Simulation summary

SnPb2Cd2S5 (space group Cm, #8) by LC-ωPBE (remark: doubtful: it includes the strain energy of another functional's geometry) → mixing energy relative to Pb3Cd2S5 and Sn3Cd2S5 in the C2/m structure -6.542 meV/atom
Sn2PbCd2S5 (space group C2/m, #12) by LC-ωPBE (remark: doubtful: it includes the strain energy of another functional's geometry) → mixing energy relative to Pb3Cd2S5 and Sn3Cd2S5 in the C2/m structure -2.906 meV/atom